{"formula": "amorphous In-Ga-Zn-O (In:Ga:Zn = 2:1:1)", "case": "In atom (bonded to 5 O and 1 H; to 6 O without the defect; 2.14 Å from the defect) at an O vacancy holding two H (charge 0; as two H on metals; the missing O was bonded to 3 In and 1 Zn; nearest metals In at 2.0 Å, In at 2.2 Å, In at 2.3 Å, Zn at 3.1 Å and Ga at 3.6 Å)", "xc": "DFT (r2SCAN)", "remark": "such values missed their lab check, which had only other elements; a learned potential made the glass; the sign means little, as η is near 1", "¹¹⁵In NMR quadrupolar coupling parameter C_Q [MHz]": 182, "EFG asymmetry parameter η": 0.91}
{"formula": "rutile germania", "sg": "P4_2/mnm, tetragonal", "case": "As_Ge, charge -1, atom: As with 6 O at 2.02 to 2.03 Å, part of the defect", "xc": "HSE06 ΔSCF on r2SCAN geometries", "remark": "such values missed their lab check", "As 3d core-level shift with respect to As_Ge in the +1 charge state [eV]": -2.90}
{"formula": "NH adsorbed on Co(0001)", "xc": "optB88-vdW//rev-vdW-DF2", "remark": "the same calculation in rev-vdW-DF2 missed its lab check", "formation energy w.r.t. NH3(g) + H2(g) [eV]": -0.36}
{"formula": "free-standing SnO2 in the rutile structure (P42/mnm, (101) slab, thickness = 6 cation layers)", "case": "with 1 × (3 O replaced by 2 N) on each face per 27 Å² cell", "xc": "one-shot HSE06 on r2SCAN+rVV10 orbitals and geometries", "remark": "not checked against measurements; a one-shot gap may be too wide; the k-mesh can miss a band edge", "mean electron affinity of the two faces [eV]": 5.36, "theoretical band gap (counting any surface states) [eV]": 2.06}
{"formula": "the reaction CH3CNCH3* + O* → CH3NCCH2* + OH* on Cu(111)", "xc": "r2SCAN+rVV10//rev-vdW-DF2", "remark": "not checked against measurements", "energy change of the surface reaction, each species adsorbed on its own [eV]": 0.13}
{"formula": "amorphous Si2N2O", "case": "reaction Si-O + H2 → Si-H + H-O of one molecule with one Si-O bond, at one 1.64 Å bond picked as typical, with the attacked Si bonded to 1 O and 3 N, and the leaving O to 2 Si at an angle of 157° to the bond", "xc": "PBE0-D3(BJ) on r2SCAN+rVV10 geometries", "remark": "barely checked against measurements; a learned potential made the glass; probably about 0.2 eV too low, to judge by coupled cluster on molecules", "TS energy (relative to the isolated molecule and bare glass) [eV]": 2.70, "activation energy relative to the molecule's lowest-energy state next to the bond [eV]": 2.69}
{"formula": "amorphous In-Ga-Zn oxide (In:Ga:Zn = 2:1:2)", "case": "O atom (bonded to 2 Ga and 2 Zn; 2.90 Å from the defect) at an O vacancy holding one H (charge +1; as H on metal; the missing O was bonded to 3 In and 1 Ga; nearest metals Ga at 1.8 Å, In at 2.4 Å, In at 2.5 Å, In at 2.5 Å and Ga at 3.6 Å)", "xc": "DFT (r2SCAN)", "remark": "such values missed their lab check; a learned potential made the glass", "C_Q (e²qQ/h) of ¹⁷O [MHz]": 2.53, "EFG asymmetry parameter η": 0.70}
{"formula": "amorphous InGaZnO4 of low density (5.53 g/cm³)", "case": "O atom (neighbours Zn at 1.95 Å (which has 4 O), Zn at 1.96 Å (5 O), In at 2.21 Å (6 O), In at 2.28 Å (6 O)), defect-free, quenched sample 8", "xc": "r2SCAN ΔSCF", "remark": "not checked against measurements; a learned potential made the glass", "O 1s core-level shift (CLS) from the mean O binding energy in the pristine film [eV]": -0.79}
{"formula": "SiHN(CH3)2 on Si-terminated hexagonal MoSi2(10-11)", "xc": "rev-vdW-DF2", "remark": "this method missed its lab check", "formation energy relative to CH4(g), NH3(g), SiH4(g) and H2(g) [eV]": -0.04}
{"formula": "gaseous BiMe2⁻", "case": "anion of: dimethylbismuth", "xc": "ωB97M-V//ωB97X-D3(BJ)", "ground state multiplicity M": 1}
{"formula": "Si–O bond cleavage in Si(OH)2F-OSi(OH)3 (a cluster model of SiO2) by F⁻ in aqueous solution", "case": "3 further explicit waters, etchant at 1 mol/L, associative path", "xc": "ωB97M-V/C-PCM//B3LYP-D4", "remark": "this method missed its lab check", "G(reactant complex) − G(separated reactants) at 25 °C [kJ mol⁻¹]": -16.6, "activation free energy from the separated reactants to the first transition state (Si–F bond formation) at 25 °C [kJ mol⁻¹]": 6.2, "free energy of the adduct intermediate relative to the isolated reactants at 25 °C [kJ mol⁻¹]": -16.9, "Gibbs free energy change ΔG on going from the separated reactants to the second TS (Si–O scission) at 25 °C [kJ mol⁻¹]": 43.7, "ΔG of the product complex vs. separated reactants (25 °C) [kJ mol⁻¹]": -6.1}
{"formula": "the reaction MoNI3* + H* → MoNI2* + HI* on Mo/N-terminated β-Mo2N(001)", "xc": "harmonic transition-state theory on optB88-vdW//rev-vdW-DF2", "remark": "the same calculation in rev-vdW-DF2 missed its lab check on barriers; the program warned about an electronic state; the barrier may be far too high, as the path may not begin at the reactant's lowest pose; no saddle, and the path may rise further", "lg(k_f/s⁻¹) at 200 °C, site-normalised, unit coverages": -20.8, "lg(k_f/s⁻¹) at 300 °C, site-normalised, unit coverages": -15.2, "lg(k_f/s⁻¹) at 400 °C, site-normalised, unit coverages": -11.2, "log10 of the site-normalized backward rate constant in s⁻¹ at unit coverages, 300 °C": 0.9}
{"formula": "(010) 180° DW in polar Pca21-phase Hf0.125Zr0.875O2", "case": "with the tetragonal pattern kept and the polar layers in register, one random arrangement of 216 sites", "xc": "r2SCAN+rVV10", "lattice parameter a of a single domain [Å]": 5.265, "lattice constant b (of a single domain) [Å]": 5.056, "single-domain lattice constant c [Å]": 5.078}
{"formula": "an isolated pair of neutral Ti and Xe atoms", "case": "lowest electronic state found, relative to the separate atoms", "xc": "scalar-relativistic PBE0", "remark": "not checked against measurements", "interaction energy ΔE_int at 1.2 Å [eV]": 85.69, "interaction energy ΔE_int at 1.3 Å [eV]": 59.97, "interaction energy ΔE_int at 1.4 Å [eV]": 42.15, "interaction energy ΔE_int at 1.5 Å [eV]": 29.75, "interaction energy ΔE_int at 1.6 Å [eV]": 20.84, "interaction energy ΔE_int at 1.8 Å [eV]": 10.28}
{"formula": "TS of MoCl5(g) + Si(OCH3)(OSiH3)3(g) → Mo(OSi(OSiH3)3)Cl4(g) + CH3Cl(g)", "case": "doublet path; second reactant: a molecular model of a methoxy group; surface modeled: silica", "xc": "ωB97X-D3(BJ)", "d(Mo–Cl) of the breaking bond [Å]": 2.46, "Mayer bond order of the breaking Mo–Cl bond": 0.72, "d(C–O) of the breaking bond [Å]": 2.17, "Mayer bond order of the breaking C–O bond": 0.21, "length of the forming Mo–O bond [Å]": 1.91, "Mayer bond order (MBO) of the Mo–O bond being formed": 0.70}
{"formula": "polar orthorhombic ZrO2 with both Ge substitution (6.25% of cation sites) and uncompensated O-site vacancies (3.12% of O sites)", "case": "stress-free, one quasi-random Zr30Ge2O62 cell", "xc": "hybrid DFT (HSE06)", "remark": "not checked against measurements", "K_VRH [GPa]": 175, "Hill-averaged shear modulus [GPa]": 93}
{"formula": "ruthenium monosilicide", "sg": "Pm-3m, cubic", "case": "bound S–vacancy pair, with the vacancy on the Ru site,, S next to 6 Si and 2 Ru", "xc": "r2SCAN+rVV10 on rescaled r2SCAN geometries", "remark": "not checked against measurements; the small cell strains the interstitial, raising its energy", "binding energy of interstitial sulfur to the vacancy excluding ZPE (positive for attraction) [eV]": 3.67, "trapping energy of interstitial sulfur at the vacancy (positive if trapping is favourable, including r2SCAN zero-point energy) [eV]": 3.70}
{"formula": "O-vacancy defect near the interface of an amorphous HfO2 film on amorphous InGaZn4O7", "case": "2.9 Å into the amorphous InGaZn4O7 from interface 2, total charge 0, reaction: the O vacancy + H2 → 2 H on its cations", "xc": "r2SCAN+rVV10", "remark": "one path at one site in one model; not checked against measurements", "reverse reaction barrier [eV]": 1.41}
{"formula": "α-quartz silica", "sg": "P3_221, trigonal", "case": "As_Si-O_i associate, charge 0, spin 1/2, about C1 symmetry, nucleus: Si with 4 O at 1.60 to 1.61 Å, 3.57 Å from the atom with the most spin", "xc": "r2SCAN on HSE06 geometries", "remark": "the isotropic part lacks core polarization", "isotropic hyperfine interaction with the ²⁹Si nucleus [MHz]": 2.66, "A_dip(²⁹Si) (A∥ = A_iso + 2A_dip) [MHz]": -0.27}
{"formula": "gas-phase dissociation InCl3(NCMe) → InCl2(NCMe) + Cl", "case": "NCMe: acetonitrile", "xc": "B2GP-PLYP-D3(BJ)//ωB97X-D3(BJ)", "remark": "not checked against measurements", "bond dissociation energy at 0 K [eV]": 3.95}
{"formula": "adsorbate-free CoSi2(111) cut to expose an intact Si-Co-Si sandwich layer", "case": "Cl atom (bonded to Zr, and to Si of the surface; one of 2 alike) of intact adsorbed ZrCl4, coverage 0.91 per nm²", "xc": "PBEsol ΔSCF on r2SCAN+rVV10 geometries", "remark": "not checked against measurements; at best metastable, as a reacted form is lower", "Cl 2p3/2 BE shift (after adding the work function of the surface without adsorbates, reference: Cl attached to Zr in ZrCl4 vapor) [eV]": -1.99}
{"formula": "α-titanium", "sg": "P6_3/mmc, hexagonal", "case": "Si_Ti", "xc": "RPBE", "remark": "the same calculation in PBEsol missed its lab check", "isotropic elastic dipole (positive for lattice expansion) [eV]": -4.9}
{"formula": "amorphous HfO2 with 6.7×10¹⁴ F atoms/cm²", "case": "reaction Hf(C2H5)* + F* + C2H6(g) → Hf(C2H5)2* + HF(g) at a top Hf atom (originally bonded to 5 F and 1 O), 1.19 nm² cell", "xc": "HSE06-D3(BJ)//r2SCAN+rVV10", "remark": "not checked against measurements; a state may be metastable; one patch of a glass that a learned potential made; the surface is metastable, as it has a lower form", "energy of reaction for ligand uptake [eV]": 2.55}
{"formula": "titanium disilicide", "sg": "Fddd, orthorhombic", "case": "In dissolved, rich limits set by the pure elements or spontaneous vacancies, ignoring other compounds", "xc": "PBEsol on r2SCAN geometries", "remark": "not checked against measurements", "Q_int (equilibrium, Ti-rich, from the most stable site) [eV]": 4.66, "Q_int (equilibrium, Si-rich, from the most stable site) [eV]": 3.65}
{"formula": "the gas-phase reaction SiMe3(NEtMe) → SiMe2(NEtMe) + Me", "xc": "PBE0-D3(BJ)", "BDE at 298 K [kJ mol⁻¹]": 363.9, "reaction entropy at 298 K and 1 bar [J/(mol K)]": 166}
{"formula": "silicon", "case": "As_i, net spin 1 μB at charge 0 and 0 μB at charge -1", "xc": "DD-r2SCAN", "mass-weighted atomic displacement between the relaxed 0 and -1 charge states [amu^½ Å]": 5.54, "maximum atomic displacement between charge states 0 and -1 [Å]": 0.61}
{"formula": "an isolated pair of neutral Hf and Pt atoms", "case": "lowest electronic state found, relative to the separate atoms", "xc": "scalar-relativistic MP2", "remark": "not checked against measurements", "interaction energy ΔE_int at 0.9 Å [eV]": 471.4, "interaction energy ΔE_int at 1 Å [eV]": 279.9}
{"formula": "aqueous conversion of [Fe(C3H4N2)(OH)(H2O)4]⁺ (octahedral, quintet, ligand bound by 1 ring N, protonated at ring N) to [Fe(C3H4N2)(OH)(H2O)3]⁺ (trigonal bipyramidal, quintet, ligand bound by 1 ring N, protonated at ring N)", "case": "balanced by liquid water; ligand, in any protonation state: imidazole", "xc": "r2SCAN-D4/SMD//B3LYP-D4 with no outer waters", "remark": "not checked against measurements", "standard free energy change ΔG° at 25 °C [kJ mol⁻¹]": -6.9}
{"formula": "beta-Ga2O3", "sg": "C2/m", "case": "Cr on Ga's site, on the Ga site with 4 O neighbours at a mean 1.84 Å, net spin 1 μB at charge +2 and 2 μB at charge +1, in a metastable form at charge +1", "xc": "HISS", "remark": "such values missed their lab check", "vertical PL energy, conduction band electron captured by the defect at q = +2 [eV]": 2.80}
{"formula": "organosilicate glass (SiCOH) with CH3/Si = 2/3 (Si27C18O45H54 model)", "case": "reaction Si-O + H2 → Si-H + H-O of one molecule with one Si-O bond, at one 1.63 Å bond picked for a low product, with the attacked Si bonded to 3 O and 1 C, and the leaving O to 2 Si at an angle of 140° to the bond", "xc": "r2SCAN+rVV10", "remark": "the glass is a bond-switching model", "change in zero-point energy on forming the prereaction complex from the gas-phase molecule and the empty glass [eV]": 0.03, "ΔE_ZPE at the TS (vs. free gas + empty glass) [eV]": 0.11, "zero-point vibrational energy correction to the reaction energy (isolated molecule and bare glass as reactants) [eV]": 0.24}
{"formula": "HF-mediated Si–N bond breaking with H3O⁺ participation in the SiF3-NHSiH3 cluster model of SiN_x in aqueous media", "case": "3 further explicit waters, etchant at 1 mol/L, its parts already together, associative path", "xc": "LC-ωPBE-D3(BJ)/SMD//B3LYP-D4", "remark": "this method missed its lab check; in ωB97M-V/SMD it lies below a neighboring minimum, so is no barrier from that side", "TS2 free energy referenced to the free reactants (H-transfer step, T = 25 °C) [kJ mol⁻¹]": 20.0}
{"formula": "4H-silicon carbide", "sg": "P6_3mc, hexagonal", "case": "v_Si-H_i associate, 4H polytype, charge 0, spin 3/2, on the hexagonal site of Si, about C3v symmetry", "xc": "DD-PBE0 on HSE06 geometries", "remark": "a state with opposed spins is lower; not HSE06's ground state", "total spin-up minus spin-down population of the C atoms [electrons]": 2.74, "total spin-up minus spin-down population of the H atoms [electrons]": 0.10, "total spin-up minus spin-down population of the Si atoms [electrons]": 0.17}